Computed values

| Crystal | Space group | Method | Mean Bader charge (Au) [e] | Mean Bader charge (Zn) [e] | Mean Bader charge (Sb) [e] |
|---|---|---|---|---|---|
| Au6ZnSb | C2/m | r²SCAN | -0.22 | 0.68 | 0.67 |